Computed values

Ca5Sn4 (C2/m) by r2SCAN => maximum ρλ over the transport axes 161 ×10⁻¹⁶ Ω m²
Ti3MoRu (Cmcm) by r2SCAN => maximum ρλ over the transport axes 18.8 ×10⁻¹⁶ Ω m², transport spin polarization P$_t$ 1 %
KSrReH$_9$ (Pnma) by r2SCAN => maximum ρλ over the transport axes 224 ×10⁻¹⁶ Ω m²
SrIrSn2 (P21/m) by r2SCAN => maximum ρλ over the transport axes 27.2 ×10⁻¹⁶ Ω m²
PdIn$_8$Sn$_2$ (C2/m) by r2SCAN => maximum ρλ over the transport axes 20.4 ×10⁻¹⁶ Ω m²
Hf$_2$Ni$_3$P$_3$ (Pnma) by r2SCAN => maximum ρλ over the transport axes 29.6 ×10⁻¹⁶ Ω m²
La$_4$Pt$_3$ (R$\bar{3}$c) by r2SCAN => maximum ρλ over the transport axes 34.8 ×10⁻¹⁶ Ω m²
Sc2Ga3Si2 (C2/m) by r2SCAN => maximum ρλ over the transport axes 20.0 ×10⁻¹⁶ Ω m²
Ca2YAu2 (P4/mbm) by r2SCAN => maximum ρλ over the transport axes 34.4 ×10⁻¹⁶ Ω m²
BaAlSn (P$\bar{6}$m2) by r2SCAN => maximum ρλ over the transport axes 48.1 ×10⁻¹⁶ Ω m²
C40 vanadium digermanide (P6$_4$22) by r2SCAN => maximum ρλ over the transport axes 27.3 ×10⁻¹⁶ Ω m², transport spin polarization P$_t$ -46 %
Ba4SrIn2 (R-3m) by r2SCAN => maximum ρλ over the transport axes 49.1 ×10⁻¹⁶ Ω m², transport spin polarization P$_t$ 32 %
PtPb$_4$ (P4/nbm) by r2SCAN => maximum ρλ over the transport axes 17.2 ×10⁻¹⁶ Ω m²
Mg$_6$InGa$_6$ (Immm) by r2SCAN => maximum ρλ over the transport axes 14.2 ×10⁻¹⁶ Ω m²
Sr$_2$GaSnBi (Pmmn) by r2SCAN+rVV10 => maximum ρλ over the transport axes 234 ×10⁻¹⁶ Ω m²
Zr$_2$CBi (R3m) by r2SCAN => maximum ρλ over the transport axes 41.1 ×10⁻¹⁶ Ω m²